Simulation summary

At the LC-ωPBE level, NaScGeBr3Cl3 in P1 shows a computed smallest direct gap of 9.108 eV.

At the SevenNet-0 (machine-learned potential) level, post-aragonite SrCO3 in Pmmn shows a lowest zone-center optical phonon frequency (negative if imaginary) of -51.40 cm⁻¹.